0.5 ML O(3-fold hollow)/Mo(110)-(2×1), surface Mo atom (bonded to O and 10 Mo, and to F and Cl of the adsorbate; 1.1 Å below the adsorbate-free surface's top heavy atom; one of 2 alike) beside reacted ClF3 (split into Cl (on Mo) and 3 × F (on Mo)), adsorbate coverage of 0.89 per nm²; r2SCAN on r2SCAN+rVV10 geometries (remark: other products may be lower); Bader effective charge of molybdenum in the ground state 0.64 e; Bader charge of Mo with the core hole (hole charge included) 0.20 e; range of initial-state Mo 3d5/2 core-level shifts among like atoms (max − min) 0.07 eV